First-principles data

Task: estimate the hybrid DFT (HSE06) result for neutral V_Cl in monoclinic CsClF2 (space group C2/m) (supercell of 32 atoms).
Answer: theoretical widest band gap in the vicinity of the Fermi level 5.360 eV, theoretical electronic gap between occupied and empty levels 0.105 eV, total spin magnetic moment of the cell 1 μB and largest atomic spin magnetic moment 0.440 μB

Q: What does GW (G0W0 from PBE) give for a neutral As-on-In antisite in InAl5As6 (space group C2) (48-atom cell) (remark: doubtful)?
A: The theoretical widest band gap in the vicinity of the Fermi level is 0.828 eV.